Simulation summary

slab model of the orthorhombic Pca21 Hf0.5Zr0.5O2 (001) surface (free-standing, 6 cation layers), polar axis c, Hf and Zr in alternate planes, with 1 H2O taken up on each face per 26 Å² cell, faces named by its polarization as cut
functional: r²SCAN+rVV10
remark: not checked against measurements; the film left that phase as it relaxed, and what it became depends on the search; sensitive to the arrangement of H
vacuum level (VL) offset of the +P face with respect to the −P face: -0.41 eV